| formula | space group | theory | remark | heat of formation [eV/atom] |
|---|---|---|---|---|
| CoNiGeSi | Pmn2_1 | PBEsol | - | -0.5 |
| CdZnSe2 | P3m1 | PET-MAD-S 1.6 (machine-learned potential) | - | -0.8 |
| PtCu2 | I4/mmm | LDA | doubtful: it includes the strain energy of another functional's geometry | -0.1 |
| Hf5Zr2N7 | C2/m | MACE-MPA-0 (machine-learned potential) | - | -1.8 |
| TiRuO3 | R3c | LDA | doubtful: it includes the strain energy of another functional's geometry | -2.4 |
| SnPb2SeTe2 | P-3m1 | LDA | doubtful: it includes the strain energy of another functional's geometry | -0.4 |
| SiC3 | C2 | PBE | - | 0.9 |
| RuNiSnSi | Pmn21 | r²SCAN | - | -0.3 |